First-principles data

- MoSeTe (No. 164), nanosheet, 1-layer: HSE06@PBE calculated band gap 1.82 eV
- F4KY (No. 166): DFT (LDA) calculated band gap 7.32 eV
- Hf2In2O7 (No. 12), (010) surface plane, 4.5 Å thick film: HSE06@PBE calculated band gap 4.12 eV
- zinc-blende CdSe, (110) surface plane, 8.6 Å thick film: DFT-PBEsol calculated band gap 1.35 eV; vs observed: bulk CdSe (sphalerite, F-43m): band gap 1.7 eV (300 K, direct)